According to r²SCAN, Ca2Pt2Cd in Immm has a density of states N(E) averaged over approximately E_F ± 0.2 eV of 0.390 states/eV per atom.